Calculated properties

RhAl3 (space group Pm-3m) was studied in GGA-PBE (remark: without LO-TO splitting), where its maximum zone-center phonon frequency (no LO-TO splitting) equals 356 cm⁻¹.

PtZr3 (space group P63/mmc, hexagonal) was studied in GGA-PBE, where its formation energy equals -0.4 eV atom⁻¹.

Within GGA-PBEsol, ZnCd3Te2Se2 (space group Cmm2, orthorhombic) (+1% biaxial strain in the (010) plane) is found to have a directionally averaged hole effective mass (harmonic mean) of 0.105 m_0.

SnBaO2 (space group P4mm, tetragonal) was studied in LDA, where its electron effective mass equals 0.33 m_0.

Within LDA, NbTaC (space group P-3m1, trigonal) (+1.5% biaxial strain in the (11-20) plane, other dimensions held) is found to have a strain energy per atom of 11.30 meV/atom and an average in-plane normal stress (+ tensile, − compressive) of 8.680 GPa.

Y2NF2Br (space group P-6m2, hexagonal) (at 3 GPa) was studied in LDA, where its unit-cell edge length a equals 3.861 Å, its unit-cell parameter c equals 15.18 Å, its ρ equals 5.250 g/cm³, its mean distance to the closest neighbouring atom equals 2.331 Å, its shortest Y–neighbor distance in the first coordination shell equals 2.229 Å and its longest Y–X distance (X = first-shell neighbor) equals 2.285 Å.

Sn2SrCaO6 (space group P4/mmm, tetragonal) was studied in GGA-PBEsol, where its electron effective mass equals 0.21 m_0.

ZrSi5N8 (space group I-4, tetragonal) (on the lattice of GeSi5N8) was studied in LDA, where its mean distance to the closest neighbouring atom equals 1.715 Å and its mean distance between the zirconium site and the 4 closest atoms equals 1.950 Å.